r2SCAN+rVV10 gives amorphous Zr54Hf38Ba8 oxynitride with 50% N (remark: a learned potential made the glass) a density of 7.19 g/cm³.